First-principles data

At the r²SCAN level, Y$_4$PdC$_2$ (space group Cmcm) shows a nearest neighbours (Y–C) of 2.47 Å and a nearest neighbours (Y–Pd) of 2.84 Å.
According to r²SCAN+rVV10, Rb₃Tb₂DyTe₆ (space group C2/m) has a nearest neighbours (Dy–Te) of 3.09 Å, a nearest neighbours (Tb–Te) of 3.10 Å and a nearest neighbours (Rb–Te) of 3.61 Å.